O vacancy in a-InGaZnO4 (quench rate 270 K/ps), 168-atom model no. 5, E_F = E_CBM, chemical potential from ½O2 by HISS (remark: a learned potential made the glass; not checked against measurements) => formation energy of the most favorable site in the 0 charge state 2.37 eV